Simulation summary

complex of one nitrogen vacancy and 2 hydrogen atoms near the interface of Al₂O₃ on GaN(0001), distance from interface 1 1.5 Å, within GaN, (0001) Ga-face in contact with Al₂O₃ | hybrid DFT (HSE06) (remark: one site in one model; shallow levels aren't counted; the passivant doesn't stay bonded at the defect; the defect moves or rebonds away from this site; includes a wider rearrangement of the stack; its depth differs with its charge) | stable charge state at the VBM of GaN: 5 e | stable charge q at the GaN conduction-band edge Fermi level position: -1 e